We ran binary-encounter-Bethe (BEB) theory on Hartree-Fock orbitals with an ωB97M-V threshold on gaseous TiF4(OMe2) (name: (dimethyl ether)tetrafluorotitanium) (remark: not checked against measurements; Hartree-Fock's electronic state may differ from DFT's) and found that its Maxwell-averaged electron ionisation rate coefficient ⟨σv⟩ at Te = 2 eV is 5.1e-17 m³/s, its Maxwell-averaged electron ionisation rate coefficient ⟨σv⟩ at Te = 3 eV is 6.7e-16 m³/s, its Maxwell-averaged electron ionisation rate coefficient ⟨σv⟩ at Te = 5 eV is 7e-15 m³/s and its Maxwell-averaged electron ionisation rate coefficient ⟨σv⟩ at Te = 10 eV is 5.5e-14 m³/s.
When gaseous Al(tBu)3 (name: tris(tert-butyl)aluminium) is calculated with binary-encounter-Bethe (BEB) theory on Hartree-Fock orbitals with an ωB97M-V threshold (remark: not checked against measurements), the Maxwell-averaged electron ionisation rate coefficient ⟨σv⟩ at Te = 2 eV is 1.1e-15 m³/s, the Maxwell-averaged electron ionisation rate coefficient ⟨σv⟩ at Te = 3 eV is 7.4e-15 m³/s, the Maxwell-averaged electron ionisation rate coefficient ⟨σv⟩ at Te = 5 eV is 4.6e-14 m³/s and the Maxwell-averaged electron ionisation rate coefficient ⟨σv⟩ at Te = 10 eV is 2.4e-13 m³/s.
We ran binary-encounter-Bethe (BEB) theory on Hartree-Fock orbitals with an ωB97M-V threshold on gaseous Al(OH2) (name: aquaaluminium) (remark: not checked against measurements; a structure keeps a stray imaginary mode) and found that its Maxwell-averaged electron ionisation rate coefficient ⟨σv⟩ at Te = 2 eV is 5.6e-15 m³/s, its Maxwell-averaged electron ionisation rate coefficient ⟨σv⟩ at Te = 3 eV is 1.7e-14 m³/s, its Maxwell-averaged electron ionisation rate coefficient ⟨σv⟩ at Te = 5 eV is 4.7e-14 m³/s and its Maxwell-averaged electron ionisation rate coefficient ⟨σv⟩ at Te = 10 eV is 1.2e-13 m³/s.
We ran binary-encounter-Bethe (BEB) theory on Hartree-Fock orbitals with an ωB97M-V threshold on gaseous SiCl(NMe2)2 (name: chlorobis(dimethylamido)silicon) (remark: not checked against measurements) and found that its Maxwell-averaged electron ionisation rate coefficient ⟨σv⟩ at Te = 2 eV is 7.5e-16 m³/s, its Maxwell-averaged electron ionisation rate coefficient ⟨σv⟩ at Te = 3 eV is 4.8e-15 m³/s, its Maxwell-averaged electron ionisation rate coefficient ⟨σv⟩ at Te = 5 eV is 2.8e-14 m³/s and its Maxwell-averaged electron ionisation rate coefficient ⟨σv⟩ at Te = 10 eV is 1.4e-13 m³/s.
We ran binary-encounter-Bethe (BEB) theory on Hartree-Fock orbitals with an ωB97M-V threshold on gaseous MnO3 (name: manganese trioxide) (remark: not checked against measurements; its ionization threshold is unsure; Hartree-Fock's electronic state may differ from DFT's) and found that its Maxwell-averaged electron ionisation rate coefficient ⟨σv⟩ at Te = 2 eV is 2.6e-17 m³/s, its Maxwell-averaged electron ionisation rate coefficient ⟨σv⟩ at Te = 3 eV is 3.6e-16 m³/s, its Maxwell-averaged electron ionisation rate coefficient ⟨σv⟩ at Te = 5 eV is 3.6e-15 m³/s and its Maxwell-averaged electron ionisation rate coefficient ⟨σv⟩ at Te = 10 eV is 2.6e-14 m³/s.
We ran binary-encounter-Bethe (BEB) theory on Hartree-Fock orbitals with an ωB97M-V threshold on gaseous Sn(allyl)2 (name: bis(allyl)tin) (remark: not checked against measurements) and found that its Maxwell-averaged electron ionisation rate coefficient ⟨σv⟩ at Te = 2 eV is 1.3e-15 m³/s, its Maxwell-averaged electron ionisation rate coefficient ⟨σv⟩ at Te = 3 eV is 7.4e-15 m³/s, its Maxwell-averaged electron ionisation rate coefficient ⟨σv⟩ at Te = 5 eV is 3.6e-14 m³/s and its Maxwell-averaged electron ionisation rate coefficient ⟨σv⟩ at Te = 10 eV is 1.6e-13 m³/s.
When gaseous Zn(iPr) (name: isopropylzinc) is calculated with binary-encounter-Bethe (BEB) theory on Hartree-Fock orbitals with an ωB97M-V threshold (remark: not checked against measurements), the Maxwell-averaged electron ionisation rate coefficient ⟨σv⟩ at Te = 2 eV is 9.2e-16 m³/s, the Maxwell-averaged electron ionisation rate coefficient ⟨σv⟩ at Te = 3 eV is 4.6e-15 m³/s, the Maxwell-averaged electron ionisation rate coefficient ⟨σv⟩ at Te = 5 eV is 2.1e-14 m³/s and the Maxwell-averaged electron ionisation rate coefficient ⟨σv⟩ at Te = 10 eV is 9.1e-14 m³/s.
When gaseous MgEt(NH2) (name: amido(ethyl)magnesium) is calculated with binary-encounter-Bethe (BEB) theory on Hartree-Fock orbitals with an ωB97M-V threshold (remark: not checked against measurements), the Maxwell-averaged electron ionisation rate coefficient ⟨σv⟩ at Te = 2 eV is 5.4e-16 m³/s, the Maxwell-averaged electron ionisation rate coefficient ⟨σv⟩ at Te = 3 eV is 3.5e-15 m³/s, the Maxwell-averaged electron ionisation rate coefficient ⟨σv⟩ at Te = 5 eV is 2e-14 m³/s and the Maxwell-averaged electron ionisation rate coefficient ⟨σv⟩ at Te = 10 eV is 9e-14 m³/s.
We ran binary-encounter-Bethe (BEB) theory on Hartree-Fock orbitals with an ωB97M-V threshold on gaseous Sn(dmamp) (name: (1-dimethylamino-2-methyl-2-propoxo)tin) (remark: not checked against measurements) and found that its Maxwell-averaged electron ionisation rate coefficient ⟨σv⟩ at Te = 2 eV is 2.8e-15 m³/s, its Maxwell-averaged electron ionisation rate coefficient ⟨σv⟩ at Te = 3 eV is 1.1e-14 m³/s, its Maxwell-averaged electron ionisation rate coefficient ⟨σv⟩ at Te = 5 eV is 4.4e-14 m³/s and its Maxwell-averaged electron ionisation rate coefficient ⟨σv⟩ at Te = 10 eV is 1.8e-13 m³/s.
We ran binary-encounter-Bethe (BEB) theory on Hartree-Fock orbitals with an ωB97M-V threshold on gaseous TiCl2I (name: dichloroiodotitanium) (remark: not checked against measurements; its ionization threshold is unsure; Hartree-Fock's electronic state may differ from DFT's) and found that its Maxwell-averaged electron ionisation rate coefficient ⟨σv⟩ at Te = 2 eV is 5.1e-16 m³/s, its Maxwell-averaged electron ionisation rate coefficient ⟨σv⟩ at Te = 3 eV is 3.9e-15 m³/s, its Maxwell-averaged electron ionisation rate coefficient ⟨σv⟩ at Te = 5 eV is 2.4e-14 m³/s and its Maxwell-averaged electron ionisation rate coefficient ⟨σv⟩ at Te = 10 eV is 1.1e-13 m³/s.
We ran binary-encounter-Bethe (BEB) theory on Hartree-Fock orbitals with an ωB97M-V threshold on gaseous Zr(OEt)2 (name: diethoxozirconium) (remark: not checked against measurements; Hartree-Fock's electronic state may differ from DFT's; a ground state's spin is unsure; spin-contaminated) and found that its Maxwell-averaged electron ionisation rate coefficient ⟨σv⟩ at Te = 2 eV is 2.8e-15 m³/s, its Maxwell-averaged electron ionisation rate coefficient ⟨σv⟩ at Te = 3 eV is 1.1e-14 m³/s, its Maxwell-averaged electron ionisation rate coefficient ⟨σv⟩ at Te = 5 eV is 4.1e-14 m³/s and its Maxwell-averaged electron ionisation rate coefficient ⟨σv⟩ at Te = 10 eV is 1.6e-13 m³/s.
We ran binary-encounter-Bethe (BEB) theory on Hartree-Fock orbitals with an ωB97M-V threshold on gaseous PCl2(NHMe) (name: dichloro(methylamino)phosphine) (remark: not checked against measurements) and found that its Maxwell-averaged electron ionisation rate coefficient ⟨σv⟩ at Te = 2 eV is 2.9e-16 m³/s, its Maxwell-averaged electron ionisation rate coefficient ⟨σv⟩ at Te = 3 eV is 2.6e-15 m³/s, its Maxwell-averaged electron ionisation rate coefficient ⟨σv⟩ at Te = 5 eV is 1.8e-14 m³/s and its Maxwell-averaged electron ionisation rate coefficient ⟨σv⟩ at Te = 10 eV is 9.6e-14 m³/s.
We ran binary-encounter-Bethe (BEB) theory on Hartree-Fock orbitals with an ωB97M-V threshold on gaseous SO2Br2 (name: dibromodioxosulfur) (remark: not checked against measurements) and found that its Maxwell-averaged electron ionisation rate coefficient ⟨σv⟩ at Te = 2 eV is 1.5e-16 m³/s, its Maxwell-averaged electron ionisation rate coefficient ⟨σv⟩ at Te = 3 eV is 1.6e-15 m³/s, its Maxwell-averaged electron ionisation rate coefficient ⟨σv⟩ at Te = 5 eV is 1.2e-14 m³/s and its Maxwell-averaged electron ionisation rate coefficient ⟨σv⟩ at Te = 10 eV is 7.2e-14 m³/s.
We ran binary-encounter-Bethe (BEB) theory on Hartree-Fock orbitals with an ωB97M-V threshold on gaseous Ge(allyl)Cl3 (name: (allyl)trichlorogermane) (remark: not checked against measurements) and found that its Maxwell-averaged electron ionisation rate coefficient ⟨σv⟩ at Te = 2 eV is 3e-16 m³/s, its Maxwell-averaged electron ionisation rate coefficient ⟨σv⟩ at Te = 3 eV is 2.9e-15 m³/s, its Maxwell-averaged electron ionisation rate coefficient ⟨σv⟩ at Te = 5 eV is 2.1e-14 m³/s and its Maxwell-averaged electron ionisation rate coefficient ⟨σv⟩ at Te = 10 eV is 1.2e-13 m³/s.
When gaseous YBr2 (name: yttrium dibromide) is calculated with binary-encounter-Bethe (BEB) theory on Hartree-Fock orbitals with an ωB97M-V threshold (remark: not checked against measurements; Hartree-Fock's electronic state may differ from DFT's), the Maxwell-averaged electron ionisation rate coefficient ⟨σv⟩ at Te = 2 eV is 1.3e-15 m³/s, the Maxwell-averaged electron ionisation rate coefficient ⟨σv⟩ at Te = 3 eV is 6.6e-15 m³/s, the Maxwell-averaged electron ionisation rate coefficient ⟨σv⟩ at Te = 5 eV is 3.1e-14 m³/s and the Maxwell-averaged electron ionisation rate coefficient ⟨σv⟩ at Te = 10 eV is 1.2e-13 m³/s.
We ran binary-encounter-Bethe (BEB) theory on Hartree-Fock orbitals with an ωB97M-V threshold on gaseous SnHCl3 (name: trichlorohydridotin) (remark: not checked against measurements) and found that its Maxwell-averaged electron ionisation rate coefficient ⟨σv⟩ at Te = 2 eV is 1.7e-16 m³/s, its Maxwell-averaged electron ionisation rate coefficient ⟨σv⟩ at Te = 3 eV is 1.9e-15 m³/s, its Maxwell-averaged electron ionisation rate coefficient ⟨σv⟩ at Te = 5 eV is 1.5e-14 m³/s and its Maxwell-averaged electron ionisation rate coefficient ⟨σv⟩ at Te = 10 eV is 8.7e-14 m³/s.
We ran binary-encounter-Bethe (BEB) theory on Hartree-Fock orbitals with an ωB97M-V threshold on gaseous ScCl2(NCO) (name: dichloro(isocyanato)scandium) (remark: not checked against measurements; Hartree-Fock's electronic state may differ from DFT's) and found that its Maxwell-averaged electron ionisation rate coefficient ⟨σv⟩ at Te = 2 eV is 1.6e-16 m³/s, its Maxwell-averaged electron ionisation rate coefficient ⟨σv⟩ at Te = 3 eV is 1.8e-15 m³/s, its Maxwell-averaged electron ionisation rate coefficient ⟨σv⟩ at Te = 5 eV is 1.4e-14 m³/s and its Maxwell-averaged electron ionisation rate coefficient ⟨σv⟩ at Te = 10 eV is 8.2e-14 m³/s.
We ran binary-encounter-Bethe (BEB) theory on Hartree-Fock orbitals with an ωB97M-V threshold on gaseous ZnMe(StBu) (name: (tert-butanethiolato)(methyl)zinc) (remark: not checked against measurements) and found that its Maxwell-averaged electron ionisation rate coefficient ⟨σv⟩ at Te = 2 eV is 6.9e-16 m³/s, its Maxwell-averaged electron ionisation rate coefficient ⟨σv⟩ at Te = 3 eV is 4.8e-15 m³/s, its Maxwell-averaged electron ionisation rate coefficient ⟨σv⟩ at Te = 5 eV is 2.9e-14 m³/s and its Maxwell-averaged electron ionisation rate coefficient ⟨σv⟩ at Te = 10 eV is 1.4e-13 m³/s.
When gaseous ZrCl2(NMe2)2 (name: dichlorobis(dimethylamido)zirconium) is calculated with binary-encounter-Bethe (BEB) theory on Hartree-Fock orbitals with an ωB97M-V threshold (remark: not checked against measurements; Hartree-Fock's electronic state may differ from DFT's), the Maxwell-averaged electron ionisation rate coefficient ⟨σv⟩ at Te = 2 eV is 5.7e-16 m³/s, the Maxwell-averaged electron ionisation rate coefficient ⟨σv⟩ at Te = 3 eV is 4.6e-15 m³/s, the Maxwell-averaged electron ionisation rate coefficient ⟨σv⟩ at Te = 5 eV is 3.1e-14 m³/s and the Maxwell-averaged electron ionisation rate coefficient ⟨σv⟩ at Te = 10 eV is 1.7e-13 m³/s.
When gaseous Nb(NMe2)2 (name: bis(dimethylamido)niobium) is calculated with binary-encounter-Bethe (BEB) theory on Hartree-Fock orbitals with an ωB97M-V threshold (remark: not checked against measurements; Hartree-Fock's electronic state may differ from DFT's), the Maxwell-averaged electron ionisation rate coefficient ⟨σv⟩ at Te = 2 eV is 1.9e-15 m³/s, the Maxwell-averaged electron ionisation rate coefficient ⟨σv⟩ at Te = 3 eV is 9e-15 m³/s, the Maxwell-averaged electron ionisation rate coefficient ⟨σv⟩ at Te = 5 eV is 4e-14 m³/s and the Maxwell-averaged electron ionisation rate coefficient ⟨σv⟩ at Te = 10 eV is 1.7e-13 m³/s.
We ran binary-encounter-Bethe (BEB) theory on Hartree-Fock orbitals with an ωB97M-V threshold on gaseous Zr(OMe)4(OH2) (name: aquatetramethoxozirconium) (remark: not checked against measurements; Hartree-Fock's electronic state may differ from DFT's) and found that its Maxwell-averaged electron ionisation rate coefficient ⟨σv⟩ at Te = 2 eV is 4e-16 m³/s, its Maxwell-averaged electron ionisation rate coefficient ⟨σv⟩ at Te = 3 eV is 3.4e-15 m³/s, its Maxwell-averaged electron ionisation rate coefficient ⟨σv⟩ at Te = 5 eV is 2.4e-14 m³/s and its Maxwell-averaged electron ionisation rate coefficient ⟨σv⟩ at Te = 10 eV is 1.4e-13 m³/s.
We ran binary-encounter-Bethe (BEB) theory on Hartree-Fock orbitals with an ωB97M-V threshold on gaseous TiOI2 (name: diiodooxotitanium) (remark: not checked against measurements; Hartree-Fock's electronic state may differ from DFT's) and found that its Maxwell-averaged electron ionisation rate coefficient ⟨σv⟩ at Te = 2 eV is 5.3e-16 m³/s, its Maxwell-averaged electron ionisation rate coefficient ⟨σv⟩ at Te = 3 eV is 4.2e-15 m³/s, its Maxwell-averaged electron ionisation rate coefficient ⟨σv⟩ at Te = 5 eV is 2.6e-14 m³/s and its Maxwell-averaged electron ionisation rate coefficient ⟨σv⟩ at Te = 10 eV is 1.2e-13 m³/s.
When gaseous Mo(cod)(CO)3 (name: tricarbonyl(1,5-cyclooctadiene)molybdenum) is calculated with binary-encounter-Bethe (BEB) theory on Hartree-Fock orbitals with an ωB97M-V threshold (remark: not checked against measurements; Hartree-Fock's electronic state may differ from DFT's), the Maxwell-averaged electron ionisation rate coefficient ⟨σv⟩ at Te = 2 eV is 1.7e-15 m³/s, the Maxwell-averaged electron ionisation rate coefficient ⟨σv⟩ at Te = 3 eV is 9.2e-15 m³/s, the Maxwell-averaged electron ionisation rate coefficient ⟨σv⟩ at Te = 5 eV is 4.6e-14 m³/s and the Maxwell-averaged electron ionisation rate coefficient ⟨σv⟩ at Te = 10 eV is 2.2e-13 m³/s.
We ran binary-encounter-Bethe (BEB) theory on Hartree-Fock orbitals with an ωB97M-V threshold on gaseous BH3(NMe3) (name: trihydrido(trimethylamine)boron) (remark: not checked against measurements) and found that its Maxwell-averaged electron ionisation rate coefficient ⟨σv⟩ at Te = 2 eV is 2.9e-16 m³/s, its Maxwell-averaged electron ionisation rate coefficient ⟨σv⟩ at Te = 3 eV is 2.4e-15 m³/s, its Maxwell-averaged electron ionisation rate coefficient ⟨σv⟩ at Te = 5 eV is 1.6e-14 m³/s and its Maxwell-averaged electron ionisation rate coefficient ⟨σv⟩ at Te = 10 eV is 9e-14 m³/s.
When gaseous GeMe3(OMe) (name: methoxytrimethylgermane) is calculated with binary-encounter-Bethe (BEB) theory on Hartree-Fock orbitals with an ωB97M-V threshold (remark: not checked against measurements), the Maxwell-averaged electron ionisation rate coefficient ⟨σv⟩ at Te = 2 eV is 2.9e-16 m³/s, the Maxwell-averaged electron ionisation rate coefficient ⟨σv⟩ at Te = 3 eV is 2.5e-15 m³/s, the Maxwell-averaged electron ionisation rate coefficient ⟨σv⟩ at Te = 5 eV is 1.8e-14 m³/s and the Maxwell-averaged electron ionisation rate coefficient ⟨σv⟩ at Te = 10 eV is 1e-13 m³/s.
We ran binary-encounter-Bethe (BEB) theory on Hartree-Fock orbitals with an ωB97M-V threshold on gaseous La(SiH3)3 (name: tris(silyl)lanthanum) (remark: not checked against measurements; Hartree-Fock's electronic state may differ from DFT's) and found that its Maxwell-averaged electron ionisation rate coefficient ⟨σv⟩ at Te = 2 eV is 1.5e-15 m³/s, its Maxwell-averaged electron ionisation rate coefficient ⟨σv⟩ at Te = 3 eV is 9e-15 m³/s, its Maxwell-averaged electron ionisation rate coefficient ⟨σv⟩ at Te = 5 eV is 4.5e-14 m³/s and its Maxwell-averaged electron ionisation rate coefficient ⟨σv⟩ at Te = 10 eV is 1.9e-13 m³/s.
We ran binary-encounter-Bethe (BEB) theory on Hartree-Fock orbitals with an ωB97M-V threshold on gaseous RuF2 (name: ruthenium difluoride) (remark: not checked against measurements; Hartree-Fock's electronic state may differ from DFT's) and found that its Maxwell-averaged electron ionisation rate coefficient ⟨σv⟩ at Te = 2 eV is 4.8e-17 m³/s, its Maxwell-averaged electron ionisation rate coefficient ⟨σv⟩ at Te = 3 eV is 5.3e-16 m³/s, its Maxwell-averaged electron ionisation rate coefficient ⟨σv⟩ at Te = 5 eV is 4.6e-15 m³/s and its Maxwell-averaged electron ionisation rate coefficient ⟨σv⟩ at Te = 10 eV is 3.1e-14 m³/s.
When gaseous SnH(vinyl) (name: hydrido(vinyl)tin) is calculated with binary-encounter-Bethe (BEB) theory on Hartree-Fock orbitals with an ωB97M-V threshold (remark: not checked against measurements), the Maxwell-averaged electron ionisation rate coefficient ⟨σv⟩ at Te = 2 eV is 7.1e-16 m³/s, the Maxwell-averaged electron ionisation rate coefficient ⟨σv⟩ at Te = 3 eV is 4.3e-15 m³/s, the Maxwell-averaged electron ionisation rate coefficient ⟨σv⟩ at Te = 5 eV is 2.1e-14 m³/s and the Maxwell-averaged electron ionisation rate coefficient ⟨σv⟩ at Te = 10 eV is 8.9e-14 m³/s.
When gaseous SbEt (name: ethylantimony) is calculated with binary-encounter-Bethe (BEB) theory on Hartree-Fock orbitals with an ωB97M-V threshold (remark: not checked against measurements), the Maxwell-averaged electron ionisation rate coefficient ⟨σv⟩ at Te = 2 eV is 1e-15 m³/s, the Maxwell-averaged electron ionisation rate coefficient ⟨σv⟩ at Te = 3 eV is 5.5e-15 m³/s, the Maxwell-averaged electron ionisation rate coefficient ⟨σv⟩ at Te = 5 eV is 2.5e-14 m³/s and the Maxwell-averaged electron ionisation rate coefficient ⟨σv⟩ at Te = 10 eV is 9.9e-14 m³/s.
We ran binary-encounter-Bethe (BEB) theory on Hartree-Fock orbitals with an ωB97M-V threshold on gaseous Si(nPr)Cl3 (name: trichloro(propyl)silane) (remark: not checked against measurements) and found that its Maxwell-averaged electron ionisation rate coefficient ⟨σv⟩ at Te = 2 eV is 2.2e-16 m³/s, its Maxwell-averaged electron ionisation rate coefficient ⟨σv⟩ at Te = 3 eV is 2.5e-15 m³/s, its Maxwell-averaged electron ionisation rate coefficient ⟨σv⟩ at Te = 5 eV is 2e-14 m³/s and its Maxwell-averaged electron ionisation rate coefficient ⟨σv⟩ at Te = 10 eV is 1.2e-13 m³/s.
We ran binary-encounter-Bethe (BEB) theory on Hartree-Fock orbitals with an ωB97M-V threshold on gaseous GeMe2(OMe) (name: methoxodimethylgermanium) (remark: not checked against measurements) and found that its Maxwell-averaged electron ionisation rate coefficient ⟨σv⟩ at Te = 2 eV is 5.3e-16 m³/s, its Maxwell-averaged electron ionisation rate coefficient ⟨σv⟩ at Te = 3 eV is 3.2e-15 m³/s, its Maxwell-averaged electron ionisation rate coefficient ⟨σv⟩ at Te = 5 eV is 1.8e-14 m³/s and its Maxwell-averaged electron ionisation rate coefficient ⟨σv⟩ at Te = 10 eV is 9.3e-14 m³/s.
We ran binary-encounter-Bethe (BEB) theory on Hartree-Fock orbitals with an ωB97M-V threshold on gaseous Ir(hfac)(C2H4) (name: (ethylene)(hexafluoroacetylacetonato)iridium) (remark: not checked against measurements; Hartree-Fock's electronic state may differ from DFT's) and found that its Maxwell-averaged electron ionisation rate coefficient ⟨σv⟩ at Te = 2 eV is 7e-16 m³/s, its Maxwell-averaged electron ionisation rate coefficient ⟨σv⟩ at Te = 3 eV is 4.6e-15 m³/s, its Maxwell-averaged electron ionisation rate coefficient ⟨σv⟩ at Te = 5 eV is 2.8e-14 m³/s and its Maxwell-averaged electron ionisation rate coefficient ⟨σv⟩ at Te = 10 eV is 1.5e-13 m³/s.